DFT results

compound  system  theory  remark  Ti 2p3/2 core-level binding energy relative to E_F (calibrated against one experimental peak) [eV]
clean (100) surface of TiN  surface Ti atom (bonded to 5 N, and to 2 N of the adsorbate; 0.2 Å above the adsorbate-free surface's top heavy atom) beside intact adsorbed N2O, surface coverage 0.86 nm⁻²  RPBE ΔSCF on r2SCAN+rVV10 geometries  its lab check passed, but had no case like this; its calibration, in a metal, may not carry over; at best metastable, as a reacted form is lower  455.02
clean (001)-oriented C54 TiSi₂ surface  surface Ti atom (bonded to 5 Si, and to Cl of the adsorbate; 0.1 Å above the adsorbate-free surface's top heavy atom) beside reacted HCl (split into Cl (on Ti) and H (on Si and Ti)), surface coverage 0.64 nm⁻²  PBEsol ΔSCF on r2SCAN+rVV10 geometries  its lab check passed, but had no case like this; the thin slab distorts; the surface is metastable, as it has a lower form; includes a rearrangement of the slab; its calibration, in a metal, may not carry over; other products may be lower  454.16